Calculated properties

Within optB86b-vdW, CaFS<sub>2</sub>Sb (P4/nmm, tetragonal) is found to have a mean atomic volume of 20.3 Å^3/atom. Be<sub>4</sub>CdTe<sub>5</sub> (I-4m2, tetragonal) was studied in DFT-r2SCAN, where its Debye-averaged speed of sound equals 2.75 km/s, its maximum sound velocity over all directions equals 4.52 km/s, its lowest elastic wave velocity along any direction equals 2.12 km/s, its characteristic acoustic impedance of the polycrystalline material equals 22.7 MRayl and its Cahill–Watson–Pohl κ<sub>L</sub>,min at T = 300 K equals 0.57 W/(m K). Within DFT-r2SCAN, ThMn2Si2 (I4/mmm) is found to have a net magnetic moment μ of 0.00 Bohr magnetons per atom. SrTa4O6 (P4/mmm) was studied in DFT-r2SCAN, where its calculated density equals 10.78 g/cm³, its E<sub>compound</sub> − E<sub>competing</sub> phases equals 47 meV/atom, its cohesive energy equals 7.26 eV per atom and its density of states at the Fermi energy equals 0.17 per eV per atom.